Computed values

Within RPBE, an ordered substitutional alloy with Ni occupying 1/16 of the Cu sites in Cu (Fm-3m, #225) (neutral Im-3m Cu15Ni cell) is found to have a mean a-axis lattice parameter in terms of the host cell of 3.662 Å.
Within r2SCAN, an ordered substitutional alloy with Se occupying 1/8 of the As sites in GaAs (F-43m, #216) (modeled as electrically neutral Ga8As7Se in a F-43m cell) is found to have a mean a-axis lattice parameter in terms of the host cell of 5.715 Å.